Calculated properties

With LAK on r²SCAN geometries, we obtain for an O atom (bonded to 1 In, 1 Ga and 2 Zn; 2.60 Å from the defect) at an O vacancy holding two H (charge +2; as one H on metal and a hydroxyl; the missing O was bonded to 2 In, 1 Ga and 1 Zn; nearest metals Ga at 1.9 Å, In at 2.2 Å, In at 2.6 Å, Zn at 2.6 Å and Zn at 3.5 Å) in low-density non-crystalline InGaZnO4 (mass density 4.75 g/cm³) (remark: such values missed their lab check; a learned potential made the glass; the sign means little, as η is near 1) a ¹⁷O QCC (C_Q) of -2.26 MHz.